DFT results

With r2SCAN meta-GGA, we obtain for interstitial N at the coincidence interface of Al3Sc(111) with Ta-terminated WC-type TaN(0001) (most stable site, one solute atom per 0.87 nm², matched at 1:4 surface cells, rotated by 0°, TaN strained by -1.6% and -1.6%) (remark: an idealized interface, with no sites tried inside the TaN) a shortest N–Al interatomic distance involving the solute of 1.95 Å, a shortest N–Sc interatomic distance involving the solute of 2.10 Å, a shortest N–Ta interatomic distance involving the solute of 2.15 Å and a nitrogen solute atomic volume from Voronoi analysis of 9.2 Å^3.